Simulation summary

- NiCu (space group C2/m): LDA (remark: doubtful) density of states within about 0.2 eV of the Fermi level 1.030 states/eV per atom
- NbHfO4 (space group #115), -0.75% uniaxial strain parallel to [100]: BLYP density of states within about 0.2 eV of the Fermi level 0.687 states/eV per atom, energy relative to the unstrained cell 0.455 meV/atom, uniaxial stress, positive in tension -1.682 GPa